Calculated properties

Task: estimate the DFT (r2SCAN) result for half-Heusler MgNiSb (F-43m).
Answer: wavelength of the reflectance dip 560 nm and dip reflectance 10 %

Q: What does DFT (r2SCAN) give for Y4MgRu2Ag (R-3m)?
A: The wavelength of the reflectance dip is 590 nm and the dip reflectance is 46 %.

Task: estimate the DFT (r2SCAN) result for cubic RuFe₄Mn (F4̄3m, #216).
Answer: wavelength of the reflectance dip 690 nm and dip reflectance 55 %

Task: estimate the DFT (r2SCAN) result for cubic AlMo₂Ti (F4̄3m, #216).
Answer: wavelength of the reflectance dip 600 nm and dip reflectance 51 %

Q: What does DFT (r2SCAN) give for Mg4Ir (I4/m)?
A: The wavelength of the reflectance dip is 440 nm and the dip reflectance is 49 %.

Task: estimate the DFT (r2SCAN) result for Ru2InP (Pmmn).
Answer: wavelength of the reflectance dip 600 nm and dip reflectance 41 %

Task: estimate the DFT (r2SCAN) result for rhombohedral Ti₈C₄N (R3̄m, #166).
Answer: wavelength of the reflectance dip 450 nm and dip reflectance 40 %

Q: What does DFT (r2SCAN) give for cubic Ni₄MgSc (F4̄3m, #216)?
A: The wavelength of the reflectance dip is 440 nm and the dip reflectance is 45 %.

Q: What does DFT (r2SCAN) give for trigonal Pt₂NiSc₃ (P3̄m1, #164)?
A: The wavelength of the reflectance dip is 450 nm and the dip reflectance is 26 %.

Q: What does DFT (r2SCAN) give for orthorhombic Ga₃La₂Ge (Pmm2, #25)?
A: The wavelength of the reflectance dip is 490 nm and the dip reflectance is 41 %.

Q: What does DFT (r2SCAN) give for orthorhombic GaIn₅Sr₆ (Cmmm, #65)?
A: The wavelength of the reflectance dip is 550 nm and the dip reflectance is 51 %.

Q: What does DFT (r2SCAN) give for orthorhombic Ni₄Ti₃Ge₂Si₂ (Immm, #71)?
A: The wavelength of the reflectance dip is 720 nm and the dip reflectance is 52 %.